First-principles data

Formula & Case & Functional & Remark & Result \\
\hline
amorphous In-Zn oxide (In:Zn = 1:3) & In atom (bonded to 5 O; 2.79 Å from the defect) at interstitial H (charge -1; as a hydroxyl; nearest metals Zn at 2.2 Å, Zn at 2.3 Å, Zn at 2.4 Å, Zn at 2.6 Å and In at 2.8 Å) & DFT (r2SCAN) & not checked against measurements; a learned potential made the glass; it may ionize in a larger cell; metals trap two of the electrons, and in HSE06 such forms are almost never as stable as charge +1; without the cell's charged background, about 0.2 eV higher per unit of positive charge; with the core hole its sign may differ & initial-state In 1s binding-energy shift (relative to its element's mean in the defect-free film) 0.16 eV; initial-state In 1s binding-energy shift (relative to the same atom without the defect) 0.05 eV \\
intermediate IM2 in the Si-O bond-breaking reaction of H$_{2}$F$_{3}$⁻(aq) with the SiO$_{2}$ model cluster Si(OSiH$_{3}$)F$_{2}$-OSiH$_{3}$ & 3 further explicit waters, etchant at 1 mol/L, associative path; at this point: adduct & B3LYP-D4/C-PCM & - & Si-O distance (bond to the leaving group) 1.803 Å \\
Si(100)-(2×1) surface with every surface dimer terminated by one H per atom & etch step (*Ge)(*Si)(*SiH)SiH + HCl(g) → (*Si)(*SiH)SiHCl + *GeH (HCl breaking the Si-Ge back bond; Ge in place of one of the site's Si neighbours), 1.18 nm² supercell & transition-state theory on HSE06-D3(BJ)//r2SCAN+rVV10 & r2SCAN+rVV10 missed its lab check on barriers; a lower path may exist & log10 of the rate of crossing the barrier in s⁻¹ (from the gas at 1 Torr, per free site, 25 °C) -17.1; log10 of the rate of crossing the barrier in s⁻¹ (from the gas at 1 Torr, per free site, 250 °C) -8.4; log10 of the rate of crossing the barrier in s⁻¹ (from the gas at 1 Torr, per free site, 600 °C) -3.6; log10 of the rate constant of crossing the barrier in s⁻¹ (from the adsorbed state, 25 °C) -11.3; log10 of the rate constant of crossing the barrier in s⁻¹ (from the adsorbed state, 250 °C) -1.4 \\
SiBr$_{2}$CH$_{3}$* → SiBrCH$_{3}$* + Br* on Si-terminated HfSi(210) (b < c < a) & - & r2SCAN+rVV10//rev-vdW-DF2 & not checked against measurements & reaction energy (each species adsorbed separately) -0.23 eV \\